Relaxed structures from a DFT study of NH3 adsorbed on Si-terminated TaSi2(10-12) precovered with 7.9 N per nm²

They can include metastable forms and reference structures, such as a clean host or a free molecule. Learned potentials proposed many of the starting structures, and made any amorphous part.

A slab (H3N13Si60Ta27), relaxed in rev-vdW-DF2 with the first 45 atoms held:
103
Lattice="14.3049 0 0 -4.6427 10.6756 0 0 0 25" pbc="T T F"
Si 10.787 1.638 6
Si 6.519 2.264 6.038
Si -0.298 5.197 6
Si 9.74 5.822 6.038
Si 2.923 8.755 6
Si -1.344 9.381 6.038
Si 13.721 0.529 6.488
Si 2.636 4.087 6.488
Si 5.857 7.646 6.488
Ta 8.317 0.564 6.88
Si 4.068 1.101 6.86
Ta 11.538 4.123 6.88
Si 7.289 4.66 6.86
Ta 0.454 7.681 6.88
Si 10.509 8.218 6.86
Ta 0.257 3.004 7.31
Ta 3.478 6.563 7.31
Ta 6.698 10.121 7.31
Ta 1.67 0.107 7.74
Ta 4.891 3.665 7.74
Ta 8.112 7.224 7.74
Si 9.069 3.049 7.759
Si -2.015 6.607 7.759
Si 1.205 10.166 7.759
Si 12.182 1.921 8.132
Si 1.098 5.48 8.132
Si 4.319 9.038 8.132
Si 6.761 2.045 8.581
Si 2.493 2.671 8.62
Si 9.981 5.604 8.581
Si 5.714 6.229 8.62
Si -1.103 9.162 8.581
Si 8.935 9.788 8.62
Si 9.695 0.936 9.069
Si -1.389 4.494 9.069
Si 1.831 8.053 9.069
Si 0.042 1.508 9.442
Si 3.263 5.067 9.442
Si 6.483 8.625 9.442
Ta 4.291 0.971 9.461
Ta 7.512 4.53 9.461
Ta 10.733 8.088 9.461
Ta 10.536 3.411 9.891
Ta -0.548 6.97 9.891
Ta 2.672 10.528 9.891
Ta 11.944 0.522 10.342
Si 5.047 3.481 10.329
Ta 0.852 4.043 10.289
Si 8.279 7.017 10.31
Si -2.823 10.569 10.306
Ta 4.056 7.662 10.36
Si 8.205 2.306 10.64
Si 11.378 5.838 10.643
Si 0.347 9.374 10.658
Si 5.955 6.044 11.188
Si 1.708 6.63 11.178
Si 9.179 9.616 11.209
Si 4.924 10.197 11.218
Si 2.753 2.493 11.262
Si 12.745 3.017 11.312
Si 5.746 1.331 11.529
Si 8.938 4.87 11.61
Si -2.145 8.427 11.563
Si 10.365 1.92 11.951
Si -0.776 5.469 11.966
Ta 0.361 1.361 12.065
Ta 3.562 4.964 12.093
Ta 6.807 8.448 12.058
Si 2.451 9.078 12.18
Ta 3.301 0.145 12.441
Ta 9.79 7.296 12.542
Ta 6.574 3.729 12.574
Ta 7.908 0.986 12.873
Si 1.125 4.235 12.887
Ta 11.133 4.588 12.938
Ta -0.008 8.063 12.921
Si 4.459 7.791 13.152
N 8.02 7.193 13.317
N 1.633 0.222 13.442
N 4.778 3.764 13.437
Si 10.027 9.751 13.631
Si 3.971 2.306 13.729
Si 6.642 6.241 13.676
Si 12.629 0.38 13.794
N 0.477 2.876 13.775
N 7.913 2.877 13.762
Si 1.877 6.409 13.761
N 3.609 6.414 13.789
N 11.025 6.416 13.833
N 6.845 9.798 13.757
N -0.094 9.776 13.858
Si 5.542 0.505 14.046
Si 5.192 9.861 14.189
Si 9.591 2.488 14.251
Si -1.143 3.046 14.326
Si -1.59 6.242 14.27
N 9.187 0.742 14.514
N -1.76 4.558 14.708
N 12.345 1.68 14.809
H 1.774 2.612 14.783
N 2.792 2.561 15.183
H 3.003 3.431 15.691
H 2.843 1.767 15.832

A slab (H3N13Si60Ta27), relaxed in rev-vdW-DF2 with the first 45 atoms held:
103
Lattice="14.3049 0 0 -4.6427 10.6756 0 0 0 25" pbc="T T F"
Si 10.787 1.638 6
Si 6.519 2.264 6.038
Si -0.298 5.197 6
Si 9.74 5.822 6.038
Si 2.923 8.755 6
Si -1.344 9.381 6.038
Si 13.721 0.529 6.488
Si 2.636 4.087 6.488
Si 5.857 7.646 6.488
Ta 8.317 0.564 6.88
Si 4.068 1.101 6.86
Ta 11.538 4.123 6.88
Si 7.289 4.66 6.86
Ta 0.454 7.681 6.88
Si 10.509 8.218 6.86
Ta 0.257 3.004 7.31
Ta 3.478 6.563 7.31
Ta 6.698 10.121 7.31
Ta 1.67 0.107 7.74
Ta 4.891 3.665 7.74
Ta 8.112 7.224 7.74
Si 9.069 3.049 7.759
Si -2.015 6.607 7.759
Si 1.205 10.166 7.759
Si 12.182 1.921 8.132
Si 1.098 5.48 8.132
Si 4.319 9.038 8.132
Si 6.761 2.045 8.581
Si 2.493 2.671 8.62
Si 9.981 5.604 8.581
Si 5.714 6.229 8.62
Si -1.103 9.162 8.581
Si 8.935 9.788 8.62
Si 9.695 0.936 9.069
Si -1.389 4.494 9.069
Si 1.831 8.053 9.069
Si 0.042 1.508 9.442
Si 3.263 5.067 9.442
Si 6.483 8.625 9.442
Ta 4.291 0.971 9.461
Ta 7.512 4.53 9.461
Ta 10.733 8.088 9.461
Ta 10.536 3.411 9.891
Ta -0.548 6.97 9.891
Ta 2.672 10.528 9.891
Ta 0.855 4.045 10.324
Si 8.286 7.011 10.293
Si -2.802 10.568 10.304
Ta 11.943 0.534 10.378
Si 5.075 3.486 10.364
Ta 4.058 7.643 10.365
Si 11.399 5.863 10.64
Si 8.197 2.301 10.659
Si 0.33 9.389 10.698
Si 2.767 2.484 11.213
Si 5.922 5.952 11.211
Si 1.676 6.649 11.213
Si 9.174 9.614 11.212
Si 4.902 10.15 11.202
Si 12.739 3.067 11.26
Si 5.779 1.413 11.546
Si 8.912 4.885 11.551
Si -2.113 8.463 11.612
Si 10.321 1.937 11.935
Si -0.805 5.444 12.012
Ta 6.804 8.388 12.05
Ta 0.377 1.355 12.101
Ta 3.466 4.973 12.058
Si 2.488 9.082 12.191
Ta 3.29 0.247 12.461
Ta 9.746 7.314 12.531
Ta 6.815 3.635 12.593
Ta 11.077 4.604 12.835
Ta 7.982 0.915 12.882
Si 1.046 4.19 13.011
Si 4.467 7.662 13.12
Ta -0.106 8.148 13.227
Si 4.28 2.79 13.322
N 7.99 7.148 13.308
N 1.594 0.226 13.424
Si 12.384 0.44 13.409
Si 6.633 6.129 13.622
N 6.815 9.708 13.716
Si 9.957 9.79 13.655
N 0.233 2.824 13.753
N 8.234 2.872 13.77
N 3.587 6.317 13.777
Si 1.853 6.351 13.796
N 10.786 6.321 13.924
N -0.074 10.016 13.851
Si 5.532 0.773 13.986
Si 12.897 3.064 14.159
Si 5.186 9.686 14.246
Si 9.936 2.183 14.285
N 11.873 1.714 14.505
N 9.213 0.587 14.554
Si -1.975 6.106 14.598
N -0.918 7.352 14.765
N 12.266 4.44 14.919
H 10.806 3.737 15.913
N 9.994 3.064 15.982
H 9.117 3.567 16.157
H 10.173 2.393 16.738

A slab (H3N13Si60Ta27), relaxed in rev-vdW-DF2 with the first 45 atoms held:
103
Lattice="14.3049 0 0 -4.6427 10.6756 0 0 0 25" pbc="T T F"
Si 10.787 1.638 6
Si 6.519 2.264 6.038
Si -0.298 5.197 6
Si 9.74 5.822 6.038
Si 2.923 8.755 6
Si -1.344 9.381 6.038
Si 13.721 0.529 6.488
Si 2.636 4.087 6.488
Si 5.857 7.646 6.488
Ta 8.317 0.564 6.88
Si 4.068 1.101 6.86
Ta 11.538 4.123 6.88
Si 7.289 4.66 6.86
Ta 0.454 7.681 6.88
Si 10.509 8.218 6.86
Ta 0.257 3.004 7.31
Ta 3.478 6.563 7.31
Ta 6.698 10.121 7.31
Ta 1.67 0.107 7.74
Ta 4.891 3.665 7.74
Ta 8.112 7.224 7.74
Si 9.069 3.049 7.759
Si -2.015 6.607 7.759
Si 1.205 10.166 7.759
Si 12.182 1.921 8.132
Si 1.098 5.48 8.132
Si 4.319 9.038 8.132
Si 6.761 2.045 8.581
Si 2.493 2.671 8.62
Si 9.981 5.604 8.581
Si 5.714 6.229 8.62
Si -1.103 9.162 8.581
Si 8.935 9.788 8.62
Si 9.695 0.936 9.069
Si -1.389 4.494 9.069
Si 1.831 8.053 9.069
Si 0.042 1.508 9.442
Si 3.263 5.067 9.442
Si 6.483 8.625 9.442
Ta 4.291 0.971 9.461
Ta 7.512 4.53 9.461
Ta 10.733 8.088 9.461
Ta 10.536 3.411 9.891
Ta -0.548 6.97 9.891
Ta 2.672 10.528 9.891
Si 5.082 3.485 10.335
Ta 0.86 4.039 10.335
Si 8.279 7.02 10.293
Si -2.815 10.566 10.3
Ta 11.931 0.534 10.378
Ta 4.056 7.649 10.368
Si 8.187 2.29 10.636
Si 11.419 5.857 10.621
Si 0.349 9.381 10.677
Si 2.756 2.467 11.218
Si 5.949 6.021 11.176
Si 1.704 6.616 11.203
Si 9.169 9.611 11.186
Si 4.883 10.165 11.229
Si 12.749 3.074 11.277
Si 8.953 4.912 11.538
Si 5.759 1.333 11.573
Si -2.134 8.446 11.576
Si 10.305 1.946 11.934
Si -0.748 5.462 11.998
Ta 6.797 8.426 12.043
Ta 0.337 1.346 12.068
Ta 3.574 4.925 12.091
Si 2.463 9.089 12.203
Ta 3.256 0.176 12.47
Ta 9.759 7.327 12.521
Ta 6.751 3.707 12.618
Ta 11.111 4.637 12.84
Ta 7.931 0.984 12.904
Si 1.17 4.085 13.034
Ta -0.009 8.1 12.952
Si 4.449 7.693 13.151
N 4.892 3.642 13.265
N 8.008 7.202 13.318
N 1.557 0.169 13.406
Si 12.373 0.488 13.421
Si 6.646 6.213 13.641
Si 3.64 2.565 13.727
N 6.81 9.751 13.721
Si 9.895 9.791 13.66
N 0.273 2.774 13.772
N 8.196 2.897 13.763
Si 1.837 6.335 13.764
N 3.583 6.34 13.8
N 10.97 6.431 13.812
N -0.115 9.825 13.864
Si 5.435 0.621 14.065
Si 5.153 9.771 14.144
Si 12.959 3.086 14.171
Si 9.936 2.252 14.274
Si -1.656 6.24 14.278
N 11.888 1.777 14.517
N 9.218 0.655 14.562
N -1.925 4.554 14.776
N 10.025 3.199 15.946
H 10.827 3.874 15.852
H 9.149 3.706 16.121
H 10.22 2.555 16.723

A slab (H3N13Si60Ta27), relaxed in rev-vdW-DF2 with the first 45 atoms held:
103
Lattice="14.3049 0 0 -4.6427 10.6756 0 0 0 25" pbc="T T F"
Si 10.787 1.638 6
Si 6.519 2.264 6.038
Si -0.298 5.197 6
Si 9.74 5.822 6.038
Si 2.923 8.755 6
Si -1.344 9.381 6.038
Si 13.721 0.529 6.488
Si 2.636 4.087 6.488
Si 5.857 7.646 6.488
Ta 8.317 0.564 6.88
Si 4.068 1.101 6.86
Ta 11.538 4.123 6.88
Si 7.289 4.66 6.86
Ta 0.454 7.681 6.88
Si 10.509 8.218 6.86
Ta 0.257 3.004 7.31
Ta 3.478 6.563 7.31
Ta 6.698 10.121 7.31
Ta 1.67 0.107 7.74
Ta 4.891 3.665 7.74
Ta 8.112 7.224 7.74
Si 9.069 3.049 7.759
Si -2.015 6.607 7.759
Si 1.205 10.166 7.759
Si 12.182 1.921 8.132
Si 1.098 5.48 8.132
Si 4.319 9.038 8.132
Si 6.761 2.045 8.581
Si 2.493 2.671 8.62
Si 9.981 5.604 8.581
Si 5.714 6.229 8.62
Si -1.103 9.162 8.581
Si 8.935 9.788 8.62
Si 9.695 0.936 9.069
Si -1.389 4.494 9.069
Si 1.831 8.053 9.069
Si 0.042 1.508 9.442
Si 3.263 5.067 9.442
Si 6.483 8.625 9.442
Ta 4.291 0.971 9.461
Ta 7.512 4.53 9.461
Ta 10.733 8.088 9.461
Ta 10.536 3.411 9.891
Ta -0.548 6.97 9.891
Ta 2.672 10.528 9.891
Ta 11.944 0.522 10.342
Si 5.047 3.481 10.329
Ta 0.852 4.043 10.289
Si 8.279 7.017 10.31
Si -2.823 10.569 10.306
Ta 4.057 7.662 10.36
Si 8.205 2.306 10.641
Si 11.378 5.838 10.643
Si 0.348 9.374 10.658
Si 5.955 6.043 11.188
Si 1.708 6.629 11.178
Si 9.18 9.616 11.209
Si 4.925 10.197 11.219
Si 2.753 2.493 11.262
Si 12.745 3.017 11.312
Si 5.747 1.331 11.528
Si 8.937 4.869 11.611
Si -2.144 8.427 11.563
Si 10.365 1.92 11.952
Si -0.776 5.469 11.966
Ta 0.36 1.361 12.065
Ta 3.562 4.963 12.094
Ta 6.807 8.447 12.058
Si 2.451 9.077 12.18
Ta 3.302 0.144 12.441
Ta 9.79 7.296 12.542
Ta 6.574 3.729 12.575
Ta 7.907 0.986 12.873
Si 1.124 4.236 12.888
Ta 11.133 4.588 12.938
Ta -0.007 8.062 12.921
Si 4.458 7.79 13.152
N 8.02 7.193 13.317
N 1.634 0.222 13.442
N 4.777 3.765 13.44
Si 10.028 9.751 13.631
Si 3.973 2.304 13.73
Si 6.642 6.242 13.675
Si 12.629 0.379 13.796
N 0.477 2.876 13.775
N 7.913 2.876 13.762
Si 1.877 6.408 13.761
N 3.609 6.413 13.789
N 11.025 6.416 13.833
N 6.845 9.798 13.757
N -0.094 9.775 13.858
Si 5.542 0.504 14.045
Si 5.192 9.861 14.186
Si 9.591 2.488 14.251
Si -1.143 3.046 14.326
Si -1.59 6.242 14.27
N 9.187 0.741 14.514
N -1.761 4.558 14.708
N 12.345 1.68 14.809
H 1.776 2.61 14.784
N 2.792 2.548 15.185
H 3.007 3.405 15.711
H 2.834 1.74 15.817

A slab (N12Si60Ta27), relaxed in rev-vdW-DF2 with the first 45 atoms held:
99
Lattice="14.3049 0 0 -4.6427 10.6756 0 0 0 25" pbc="T T F"
Si 10.787 1.638 6
Si 6.519 2.264 6.038
Si -0.298 5.197 6
Si 9.74 5.822 6.038
Si 2.923 8.755 6
Si -1.344 9.381 6.038
Si 13.721 0.529 6.488
Si 2.636 4.087 6.488
Si 5.857 7.646 6.488
Ta 8.317 0.564 6.88
Si 4.068 1.101 6.86
Ta 11.538 4.123 6.88
Si 7.289 4.66 6.86
Ta 0.454 7.681 6.88
Si 10.509 8.218 6.86
Ta 0.257 3.004 7.31
Ta 3.478 6.563 7.31
Ta 6.698 10.121 7.31
Ta 1.67 0.107 7.74
Ta 4.891 3.665 7.74
Ta 8.112 7.224 7.74
Si 9.069 3.049 7.759
Si -2.015 6.607 7.759
Si 1.205 10.166 7.759
Si 12.182 1.921 8.132
Si 1.098 5.48 8.132
Si 4.319 9.038 8.132
Si 6.761 2.045 8.581
Si 2.493 2.671 8.62
Si 9.981 5.604 8.581
Si 5.714 6.229 8.62
Si -1.103 9.162 8.581
Si 8.935 9.788 8.62
Si 9.695 0.936 9.069
Si -1.389 4.494 9.069
Si 1.831 8.053 9.069
Si 0.042 1.508 9.442
Si 3.263 5.067 9.442
Si 6.483 8.625 9.442
Ta 4.291 0.971 9.461
Ta 7.512 4.53 9.461
Ta 10.733 8.088 9.461
Ta 10.536 3.411 9.891
Ta -0.548 6.97 9.891
Ta 2.672 10.528 9.891
Ta 11.936 0.529 10.347
Si 5.064 3.487 10.317
Ta 0.861 4.048 10.322
Si 8.28 7.02 10.307
Si -2.819 10.565 10.295
Ta 4.056 7.66 10.362
Si 8.193 2.301 10.636
Si 11.396 5.84 10.646
Si 0.347 9.383 10.662
Si 2.751 2.473 11.216
Si 5.958 6.051 11.172
Si 1.699 6.63 11.196
Si 9.158 9.614 11.208
Si 4.921 10.189 11.21
Si 12.737 3.033 11.274
Si 5.729 1.345 11.555
Si 8.963 4.882 11.58
Si -2.136 8.442 11.574
Si 10.335 1.925 11.954
Si -0.748 5.449 11.98
Ta 0.36 1.351 12.088
Ta 3.575 4.951 12.083
Ta 6.801 8.447 12.055
Si 2.447 9.085 12.185
Ta 3.268 0.179 12.451
Ta 9.788 7.292 12.537
Ta 6.636 3.747 12.558
Ta 7.902 0.984 12.879
Ta 11.128 4.578 12.935
Ta -0.005 8.104 12.938
Si 1.21 4.134 12.998
Si 4.452 7.752 13.156
N 4.83 3.682 13.284
N 8.021 7.192 13.318
N 1.584 0.159 13.401
Si 9.972 9.721 13.649
N 0.384 2.795 13.729
Si 6.643 6.231 13.652
Si 12.591 0.374 13.806
Si 3.611 2.567 13.76
N 7.924 2.862 13.78
Si 1.848 6.368 13.771
N 3.59 6.382 13.778
N 11.036 6.407 13.817
N -0.104 9.83 13.844
N 6.82 9.781 13.759
Si 5.413 0.639 14.073
Si 5.167 9.831 14.186
Si 9.599 2.453 14.27
Si -1.577 6.223 14.25
Si -1.156 3.014 14.405
N 9.17 0.713 14.515
N -1.773 4.54 14.703
N 12.253 1.673 14.81
